With HSE, we obtain for HgZn4Se2Te3 (R3m) a softest optical mode frequency at q = 0 (negative if unstable) of 24.51 1/cm.

With optB88-vdW, we obtain for TaReS2Se2 (P3m1) a bulk modulus B of 51 GPa.